- ordered PtS0.5Se1.5, sheet: DFT-r2SCAN (remark: doubtful) CBM depth below vacuum 4.6 eV
- hafnium disulphide (HfS2), sheet: rev-vdW-DF2 CBM depth below vacuum 5.4 eV
- Hg6S3Se2Te, sheet, +1.6% equibiaxial in-plane strain: DFT-r2SCAN (remark: doubtful) CBM depth below vacuum 5.0 eV
- NpTeO5, sheet: PBEsol+U+D3(BJ) CBM depth below vacuum 4.7 eV
- InTe, sheet: DFT-r2SCAN CBM depth below vacuum 3.8 eV
- FIPb, sheet: r2SCAN-L CBM depth below vacuum 4.1 eV
- SSe3SnZr, sheet, uniaxial strain of -1% in the sheet plane, transverse to the shortest primitive vector: DFT-r2SCAN (remark: doubtful) CBM depth below vacuum 6.1 eV
- chromium(III) oxide chloride (CrOCl), sheet: LAK CBM depth below vacuum 4.9 eV
- hafnium tin sulfide HfSn2S6, sheet, +2.4% equibiaxial in-plane strain: DFT-r2SCAN CBM depth below vacuum 5.7 eV
- ordered SnSe0.5Te0.5, sheet, +2% equibiaxial in-plane strain: LAK (remark: doubtful: it relaxed to a cell whose proportions differ from the given one's by over 8%) CBM depth below vacuum 3.2 eV
- ordered AuBr0.5I0.5, sheet: DFT-PBEsol (remark: doubtful) CBM depth below vacuum 5.2 eV
- ordered MoSSe0.5Te0.5, sheet, +0.8% equibiaxial in-plane strain: HSE12s (remark: doubtful) CBM depth below vacuum 4.4 eV